Simulation summary

Crystal; Space group; Functional; Result
In3SbSe2; I4/mmm; r²SCAN+rVV10; "interband contribution to ε2 at 0.5 eV 13; interband contribution to ε2 at 0.75 eV 14; interband contribution to ε2 at 1 eV 16; interband contribution to ε2 at 1.25 eV 14; interband contribution to ε2 at 1.5 eV 10; interband contribution to ε2 at 2 eV 12"
Ca2IZn2; P6_3/mmc, hexagonal; r²SCAN+rVV10; "interband contribution to ε2 at 3 eV 4.5; interband contribution to ε2 at 5 eV 3.4"
Al3Ga2Mg2; C2/m, monoclinic; DFT-r2SCAN; "interband contribution to ε2 at 0.5 eV 44; interband contribution to ε2 at 0.75 eV 45; interband contribution to ε2 at 1 eV 45; interband contribution to ε2 at 1.25 eV 70; interband contribution to ε2 at 1.5 eV 67; interband contribution to ε2 at 2 eV 45"
AlNi9Ta2; P4/mmm, tetragonal; DFT-r2SCAN; "interband contribution to ε2 at 3 eV 23; interband contribution to ε2 at 5 eV 7.8"
CaAlSn2; I4/mmm; DFT-r2SCAN; "interband contribution to ε2 at 3 eV 17; interband contribution to ε2 at 5 eV 5.1"
Ba2Pd6PtGe; C2/m; DFT-r2SCAN; "interband contribution to ε2 at 0.5 eV 41; interband contribution to ε2 at 0.75 eV 30; interband contribution to ε2 at 1 eV 22; interband contribution to ε2 at 1.25 eV 21; interband contribution to ε2 at 1.5 eV 23; interband contribution to ε2 at 2 eV 21"
BeTi; Pm-3m, cubic; DFT-r2SCAN; "interband contribution to ε2 at 0.5 eV 44; interband contribution to ε2 at 0.75 eV 37; interband contribution to ε2 at 1 eV 30; interband contribution to ε2 at 1.25 eV 25; interband contribution to ε2 at 1.5 eV 25; interband contribution to ε2 at 2 eV 30"
Mo6Ta2W; C2/m, monoclinic; DFT-r2SCAN; "interband contribution to ε2 at 3 eV 22; interband contribution to ε2 at 5 eV 21"
MgTi6S12; C2/m; DFT-r2SCAN; "interband contribution to ε2 at 0.5 eV 1.6; interband contribution to ε2 at 0.75 eV 0.46; interband contribution to ε2 at 1 eV 5.1; interband contribution to ε2 at 1.25 eV 6.8; interband contribution to ε2 at 1.5 eV 7.2; interband contribution to ε2 at 2 eV 11"
Nb3RuB7; Cmcm; DFT-r2SCAN; "interband contribution to ε2 at 0.5 eV 80; interband contribution to ε2 at 0.75 eV 67; interband contribution to ε2 at 1 eV 69; interband contribution to ε2 at 1.25 eV 50; interband contribution to ε2 at 1.5 eV 41; interband contribution to ε2 at 2 eV 27"
Mo5W; C2/m, monoclinic; DFT-r2SCAN; "interband contribution to ε2 at 0.5 eV 17; interband contribution to ε2 at 0.75 eV 20; interband contribution to ε2 at 1 eV 20; interband contribution to ε2 at 1.25 eV 18; interband contribution to ε2 at 1.5 eV 21; interband contribution to ε2 at 2 eV 30"
CoHf2Ir; Fm-3m, cubic; DFT-r2SCAN; "interband contribution to ε2 at 3 eV 15; interband contribution to ε2 at 5 eV 14"